Calculated properties

NH2/NH-terminated amorphous Si3N4 (4.3 NH2/nm², 4.3 NH/nm²), MoO2Cl2 adsorbed on a full inhibitor layer of phenol (bound by phenol → C6H5O* + H*; 1.7 per nm²), 1.16 nm² cell, gas at 10 Pa by transition-state theory on optB88-vdW//r2SCAN+rVV10 (remark: not checked against measurements; one patch of a glass that a learned potential made; the slab has a lower form; with estimated vibrations) → log10 of the equilibrium fractional coverage by the intact molecule, ignoring reactions (400 °C) -2.8